* Fe3Rh3Si2 (Pmmm, orthorhombic): r²SCAN enthalpy of formation -0.4 eV/atom
* AgIn3As2Te2 (P-4m2, tetragonal): r²SCAN+rVV10 enthalpy of formation -0.3 eV/atom